| Compound | Symmetry | Case | Functional | Remark | Result |
|---|---|---|---|---|---|
| Ti-Fe-Ir-Rh compound Ti8Fe6IrRh | I4/mmm, #139 | - | PET-OMat-S (machine-learned potential) | - | elastic constant C44 72.34 GPa; Poisson's ratio (Hill average) 0.328; longitudinal speed of sound in a polycrystal 5.938 km/s; transverse speed of sound in a polycrystal 3.003 km/s; elastic Debye temperature 421.3 K |
| Cr2Co3 | I4/mmm | - | SevenNet-l3i5 (machine-learned potential) | - | elastic constant C44 139.6 GPa; Poisson's ratio (Hill average) 0.354; longitudinal speed of sound in a polycrystal 6.687 km/s; transverse speed of sound in a polycrystal 3.176 km/s; elastic Debye temperature 482.3 K |
| Ca2Ir4ZnSn3 | P-4m2 | - | PET-OMAD-S (machine-learned potential) | - | elastic constant C44 24.53 GPa; Poisson's ratio (Hill average) 0.404; longitudinal speed of sound in a polycrystal 3.745 km/s; transverse speed of sound in a polycrystal 1.503 km/s; elastic Debye temperature 186.3 K |
| V-Ta compound VTa8 | I4/mmm, #139 | - | PET-OMAD-S (machine-learned potential) | - | elastic constant C44 28.09 GPa; Poisson's ratio (Hill average) 0.423; longitudinal speed of sound in a polycrystal 3.640 km/s; transverse speed of sound in a polycrystal 1.327 km/s; elastic Debye temperature 173.8 K |
| niobium molybdenum silicide Nb5MoSi2 | P-4m2, #115 | - | PET-OMat-S (machine-learned potential) | - | elastic constant C44 70.27 GPa; Poisson's ratio (Hill average) 0.316; longitudinal speed of sound in a polycrystal 5.986 km/s; transverse speed of sound in a polycrystal 3.107 km/s; elastic Debye temperature 406.9 K |
| ilmenite-type ZnTiO3 | R-3 | - | PET-OMat-S (machine-learned potential) | - | elastic constant C44 25.91 GPa; Poisson's ratio (Hill average) 0.375; longitudinal speed of sound in a polycrystal 6.779 km/s; transverse speed of sound in a polycrystal 3.034 km/s; elastic Debye temperature 462.4 K |
| Mg2LuBiO6 | R3 | - | MACE-MPA-0 (machine-learned potential) | - | elastic constant C44 71.94 GPa; Poisson's ratio (Hill average) 0.277; longitudinal speed of sound in a polycrystal 5.659 km/s; transverse speed of sound in a polycrystal 3.142 km/s; elastic Debye temperature 449.8 K |
| yttrium oxide Y3O2 | R-3m, #166 | - | PBEsol | - | elastic constant C44 42.49 GPa; Poisson's ratio (Hill average) 0.282; longitudinal speed of sound in a polycrystal 5.487 km/s; transverse speed of sound in a polycrystal 3.021 km/s; elastic Debye temperature 387.6 K |
| ordered Ge0.25Si0.75 | P-4m2, #115 | - | GFN1-xTB (tight binding) | - | elastic constant C44 52.39 GPa; Poisson's ratio (Hill average) 0.274; Vickers hardness (empirical estimate) 6.503 GPa; longitudinal speed of sound in a polycrystal 6.925 km/s; transverse speed of sound in a polycrystal 3.862 km/s; elastic Debye temperature 453.1 K |
| lithium gallium selenide LiGaSe2 | I-42d, #122 | - | PET-MAD-S 1.6+D3(BJ) (machine-learned potential) | - | elastic constant C44 28.77 GPa; Poisson's ratio (Hill average) 0.293; longitudinal speed of sound in a polycrystal 3.906 km/s; transverse speed of sound in a polycrystal 2.112 km/s; elastic Debye temperature 247.2 K |
| Mg-Co-Sn compound Mg2Co2Sn | P4/mbm, #127 | - | r²SCAN | doubtful | elastic constant C44 44.30 GPa; Poisson's ratio (Hill average) 0.338; longitudinal speed of sound in a polycrystal 4.517 km/s; transverse speed of sound in a polycrystal 2.236 km/s; elastic Debye temperature 290.8 K |
| manganese aluminum tin oxide MnAl2SnO6 | R3, #146 | - | r²SCAN | - | elastic constant C44 92.08 GPa; largest spin moment on one atom 4.314 μB; Poisson's ratio (Hill average) 0.276; longitudinal speed of sound in a polycrystal 7.902 km/s; transverse speed of sound in a polycrystal 4.399 km/s; elastic Debye temperature 678.0 K |
| Cd4Hg2S5Se | P3m1, #156 | - | PET-OMat-S (machine-learned potential) | - | elastic constant C44 14.71 GPa; Poisson's ratio (Hill average) 0.352; longitudinal speed of sound in a polycrystal 3.606 km/s; transverse speed of sound in a polycrystal 1.723 km/s; elastic Debye temperature 192.2 K |
| Lu3InN2 | P63/mmc | - | PET-OMat-S (machine-learned potential) | - | elastic constant C44 65.16 GPa; Poisson's ratio (Hill average) 0.218; longitudinal speed of sound in a polycrystal 4.401 km/s; transverse speed of sound in a polycrystal 2.642 km/s; elastic Debye temperature 335.5 K |
| InAl4P4As | I-4, #82 | in the unit cell of GaAl4P4As | GFN1-xTB (tight binding) | - | elastic constant C44 42.05 GPa; Poisson's ratio (Hill average) 0.315; longitudinal speed of sound in a polycrystal 6.028 km/s; transverse speed of sound in a polycrystal 3.135 km/s; elastic Debye temperature 375.1 K |
| bismuth thallium iron oxide BiTl2FeO6 | R3, #146 | - | PBEsol | not the ground state | elastic constant C44 36.73 GPa; largest spin moment on one atom 3.783 μB; Poisson's ratio (Hill average) 0.363; longitudinal speed of sound in a polycrystal 4.295 km/s; transverse speed of sound in a polycrystal 1.992 km/s; elastic Debye temperature 279.6 K |
| Co-Pd compound CoPd3 | P63/mmc, #194 | - | PET-OMat-S (machine-learned potential) | - | elastic constant C44 36.25 GPa; Poisson's ratio (Hill average) 0.364; longitudinal speed of sound in a polycrystal 4.561 km/s; transverse speed of sound in a polycrystal 2.107 km/s; elastic Debye temperature 290.4 K |
| uranium oxide UO3 | P6/mmm, #191 | - | PET-OMat-S (machine-learned potential) | - | elastic constant C44 31.20 GPa; Poisson's ratio (Hill average) 0.426 |
| Ta2NbGe3C6 | P3m1 | - | MACE-MPA-0 (machine-learned potential) | - | elastic constant C44 39.41 GPa; Poisson's ratio (Hill average) 0.358; longitudinal speed of sound in a polycrystal 5.814 km/s; transverse speed of sound in a polycrystal 2.735 km/s; elastic Debye temperature 389.3 K |
| Pt5Ni4Cu | P4/mmm | - | EAM (force field) | - | elastic constant C44 86.64 GPa; Poisson's ratio (Hill average) 0.377; longitudinal speed of sound in a polycrystal 4.136 km/s; transverse speed of sound in a polycrystal 1.838 km/s; elastic Debye temperature 265.0 K |
| Mn-Ir-Al compound MnIr5Al4 | P4/mmm, #123 | - | MACE-MPA-0 (machine-learned potential) | - | elastic constant C44 136.5 GPa; Poisson's ratio (Hill average) 0.313; longitudinal speed of sound in a polycrystal 5.458 km/s; transverse speed of sound in a polycrystal 2.848 km/s; elastic Debye temperature 396.2 K |
| Ta2AuNiCu2In2 | P-4m2, #115 | - | SevenNet-l3i5 (machine-learned potential) | doubtful: it relaxed to a cell whose proportions differ from the given one's by over 8% | elastic constant C44 30.86 GPa; Poisson's ratio (Hill average) 0.415; longitudinal speed of sound in a polycrystal 3.934 km/s; transverse speed of sound in a polycrystal 1.503 km/s; elastic Debye temperature 201.2 K |
| Ba-Ag-Pd-Al compound Ba2AgPd3Al4 | P-4m2, #115 | - | PET-OMAD-S (machine-learned potential) | - | elastic constant C44 23.02 GPa; Poisson's ratio (Hill average) 0.390; longitudinal speed of sound in a polycrystal 3.845 km/s; transverse speed of sound in a polycrystal 1.633 km/s; elastic Debye temperature 198.4 K |
| Pd-Cu compound Pd5Cu | P-6m2, #187 | - | EAM (force field) | - | elastic constant C44 34.47 GPa; Poisson's ratio (Hill average) 0.380; longitudinal speed of sound in a polycrystal 4.615 km/s; transverse speed of sound in a polycrystal 2.029 km/s; elastic Debye temperature 280.0 K |
| Nb-W-Ru-Cu compound Nb4W2RuCu | R-3m, #166 | - | SevenNet-0 (machine-learned potential) | - | elastic constant C44 18.40 GPa; Poisson's ratio (Hill average) 0.448; longitudinal speed of sound in a polycrystal 4.503 km/s; transverse speed of sound in a polycrystal 1.386 km/s; elastic Debye temperature 184.7 K |
| PbNi2F6 | P-31m | - | SevenNet-l3i5 (machine-learned potential) | - | elastic constant C44 32.15 GPa; Poisson's ratio (Hill average) 0.346; longitudinal speed of sound in a polycrystal 4.471 km/s; transverse speed of sound in a polycrystal 2.167 km/s; elastic Debye temperature 295.7 K |
| ScPbIO6 | P312, #149 | in the unit cell of GaPbIO6 | MACE-MPA-0 (machine-learned potential) | - | elastic constant C44 41.35 GPa; Poisson's ratio (Hill average) 0.341; longitudinal speed of sound in a polycrystal 5.202 km/s; transverse speed of sound in a polycrystal 2.557 km/s; elastic Debye temperature 349.9 K |
| Ti-Cu-Ag compound TiCuAg | P6/mmm, #191 | - | EAM (force field) | - | elastic constant C44 4.76 GPa; Poisson's ratio (Hill average) 0.416; longitudinal speed of sound in a polycrystal 4.310 km/s; transverse speed of sound in a polycrystal 1.630 km/s; elastic Debye temperature 217.8 K |
| CuGa4AlTe8 | P-42m | - | PET-OMat-S (machine-learned potential) | - | elastic constant C44 23.39 GPa; Poisson's ratio (Hill average) 0.245; longitudinal speed of sound in a polycrystal 3.158 km/s; transverse speed of sound in a polycrystal 1.834 km/s; elastic Debye temperature 192.3 K |
| Pt-Co-Ni compound PtCo5Ni4 | P3m1, #156 | - | SevenNet-0 (machine-learned potential) | - | elastic constant C44 62.44 GPa; Poisson's ratio (Hill average) 0.339; longitudinal speed of sound in a polycrystal 5.421 km/s; transverse speed of sound in a polycrystal 2.678 km/s; elastic Debye temperature 394.8 K |
| rubidium sodium rhodium fluoride RbNaRhF6 | P312, #149 | - | r²SCAN | - | elastic constant C44 15.61 GPa; largest spin moment on one atom 0.656 μB; Poisson's ratio (Hill average) 0.368; longitudinal speed of sound in a polycrystal 3.216 km/s; transverse speed of sound in a polycrystal 1.470 km/s; elastic Debye temperature 187.6 K |
| CaGeS2 | Fd-3m, #227 | - | vdW-DF3-opt2 | - | elastic constant C44 28.82 GPa; Poisson's ratio (Hill average) 0.235; longitudinal speed of sound in a polycrystal 5.917 km/s; transverse speed of sound in a polycrystal 3.483 km/s; elastic Debye temperature 413.1 K |